Simulation summary

Task: estimate the r2SCAN, against HSE06's band edges result for a Rh_Zr center in Zr2ON2 (space group No. 12).
Answer: defect's donor level, below the conduction-band bottom 2.08 eV, defect's acceptor level, above the valence-band top 1.21 eV and defect's deepest level, from the nearer band edge 1.21 eV

Task: estimate the a hydrogen-like model (on r2SCAN's band mass) result for a Na_i center in zincblende InP (space group No. 216) (remark: a hydrogen-like estimate).
Answer: defect's donor level, below the conduction-band bottom 0.01 eV and defect's deepest level, from the nearer band edge 0.01 eV

Q: What does a hydrogen-like model (on r2SCAN's band mass) give for C on Ga's site in beta-Ga2O3 (space group C2/m) (remark: a hydrogen-like estimate)?
A: The defect's donor level, below the conduction-band bottom is 0.03 eV and the defect's deepest level, from the nearer band edge is 0.03 eV.

Task: estimate the a hydrogen-like model (on r2SCAN's band mass) result for an In_Cd center in Zn3CdSe4 (space group No. 215) (remark: a hydrogen-like estimate).
Answer: defect's donor level, below the conduction-band bottom 0.02 eV and defect's deepest level, from the nearer band edge 0.02 eV